First-principles data

r²SCAN run on EuSn [Cmcm], (001) surface, ending in half a plane of EuSn over EuSn finished: moment within spheres of topmost atoms (Eu) = 6.92 μB
r²SCAN run on La3Pt4(11-20) slab [R-3, no. 148], La termination above 2 Pt and, on the other side, Pt termination above La finished: mean surface energy = 1.00 J/m², mean tensile surface stress averaged over directions = 0.5 N/m
r²SCAN+rVV10 run on NiPdTe2 [Immm, no. 71] finished: exfoliation energy = 30.3 meV/Å², exfoliation energy = 112 meV/atom, layer states at Fermi level = 0.42 per eV per atom, layer work function = 4.49 eV, layer net moment = 1.1 μB per formula unit
r²SCAN run on CGa2Mo2 [P6_3/mmc, no. 194], neutral Mo vacancy, Mo-rich growth conditions finished: formation energy = 1.7 eV
r²SCAN run on NaMgAs [P4/nmm], (100) surface, ending in NaMgAs over NaMgAs, from the bulk band edges finished: electron affinity = 2.8 eV
r²SCAN run on Zr5Ge2.25Pt0.75 [P6_3/mcm, no. 193], substitutionally disordered alloy finished: volume = 20 Å³ per atom
r²SCAN run on hexagonal lanthanum sesquioxide, complex of a N-for-O substitution and a Ge-for-La substitution (remark: some electrons of Ge_La–N_O(-4) may be the host's own) finished: metastable transition level above valence band (-3/-4) = 3.69 eV
r²SCAN+rVV10 with HSE06 band edges run on Bi2O2Se (bismuth oxyselenide) [C2/c, no. 15], Se interstitial, optimal growth conditions for forming the defect (remark: further charges may be stable) finished: formation energy with Fermi level at valence band top (charge 0) = 1.63 eV, formation energy with Fermi level at valence band top (charge -1) = 3.27 eV